When tetragonal Sc-Pt-Ag compound ScPt2Ag in P4/mmm, #123 is calculated with r²SCAN+SOC, the DOS within ~0.2 eV of E_F is 0.166 states/eV per atom and the ⟨v_F⟩ is 5.339 10⁵ m/s. We ran PET-MAD-S 1.6 (machine-learned potential) on orthorhombic ZrV2C2 (zirconium vanadium carbide) in Immm, #71 and found that its volume is 12.5 Å3/atom.